{"compound": "B2NP (1 0 0)", "space_group": "P-4m2", "system": "10.1 Å thick layer", "method": "HISS", "valence band maximum below the vacuum level [eV]": 5.7}
{"compound": "RuNi4Al5", "space_group": "P4/mmm", "method": "MACE-MPA-0 (machine-learned potential)", "compression modulus [GPa]": 173}
{"compound": "TiMo4", "space_group": "R-3m", "system": "(0001) surface, 4.5 Å film", "method": "r2SCAN", "E_surf [J/m2]": 3.0}
{"compound": "Ge2Si3", "space_group": "C2/c", "method": "TM", "remark": "doubtful: it includes the strain energy of another functional's geometry", "E_form [eV atom⁻¹]": 0.0}
{"compound": "Ti5Pt3", "space_group": "Cmmm", "system": "Co substituting for Pt (next to 4 Pt and 8 Ti), 1 in 12", "method": "r2SCAN+rVV10", "average DOS within approximately ±0.4 eV of the Fermi level [states/eV per atom]": 1.137}
{"compound": "Al25Te2P27", "space_group": "Cm", "system": "close pair", "method": "PBEsol", "remark": "doubtful", "energy change ΔE on forming the pair from isolated defects [eV]": -0.639}
{"compound": "As2MgPd7Sb2", "space_group": "C2/m", "method": "HSE06", "average DOS within approximately ±0.4 eV of the Fermi level [states/eV per atom]": 0.351}
{"compound": "Pb2SeSn2Te3 (0 1 0)", "space_group": "C2/m", "system": "8.9 Å thick layer", "method": "HISS", "EA [eV]": 3.7}
{"compound": "CuIr2Si3Sr2", "space_group": "Amm2", "system": "neutral antisite silicon on the copper sublattice, cell size N_atoms = 32", "method": "PBEsol", "average DOS within approximately ±0.4 eV of the Fermi level [states/eV per atom]": 0.386}
{"compound": "Au4InSn2 (0 1 0)", "space_group": "Pbam", "system": "5.2 Å thick layer", "method": "HSE06", "calculated band gap [eV]": 0.0}
{"compound": "iron diboride (FeB2)", "system": "slab cut parallel to the (10-10) plane, t ≈ 10 Å, outermost Fe atoms replaced with Mn", "method": "r2SCAN+SOC", "net magnetization [μB/atom]": 0.1}
{"compound": "InLaPo2", "space_group": "Amm2", "system": "lead substituting for indium, substitution level 1/6", "method": "r2SCAN", "substitutional energy [eV]": 0.7}